DFT results

amorphous 10:1:1 indium-gallium-zinc oxide, O atom (bonded to 4 In; 3.43 Å from the defect) at an O vacancy (charge +2; the missing O was bonded to 3 In and 1 Zn; nearest metals Zn at 2.3 Å, In at 2.3 Å, In at 2.4 Å, In at 2.7 Å and Zn at 3.1 Å)
functional: DFT-r2SCAN
remark: not checked against measurements; a learned potential made the glass; without the cell's charged background, about 0.2 eV higher per unit of positive charge; with the core hole its sign may differ
ΔE$_B$(O 1s, initial state) with respect to the pristine-film O average: 0.44 eV
O 1s BE shift (initial state only, same atom, defective minus pristine): 0.23 eV